DFT results

a (101)-oriented CaLaAgSe$_{2}$S surface (Pnma) was studied in DFT-r2SCAN, where its surface energy σ equals 0.53 J/m2.
Within DFT-r2SCAN, a (01-12)-oriented Hf$_{2}$TiC$_{3}$ surface (P-3m1) is found to have a surface energy σ of 1.80 J/m2.
Within r2SCAN+rVV10, a (11-26)-oriented Ge$_{2}$Te$_{3}$ surface (R-3m) is found to have a surface energy σ of 0.39 J/m2.
a (116)-oriented CdBe$_{5}$Se$_{6}$ surface (P-4m2) was studied in DFT-r2SCAN, where its surface energy σ equals 0.45 J/m2.
Within DFT-r2SCAN, a (110)-oriented chalcopyrite BeSiAs$_{2}$ surface is found to have a surface energy σ of 1.00 J/m2.
Within r2SCAN+rVV10, a (010)-oriented Hg$_{2}$PoSe surface (Cmmm) is found to have a surface energy σ of 0.21 J/m2.
Within DFT-r2SCAN, the (01-12) surface of CaMg3Cu20CdZn15 (R3m) is found to have a surface energy σ of 1.17 J/m2.
Within DFT-r2SCAN, a (100)-oriented Cu$_{10}$Si$_{3}$ surface (P-43m) is found to have a surface energy σ of 1.45 J/m2.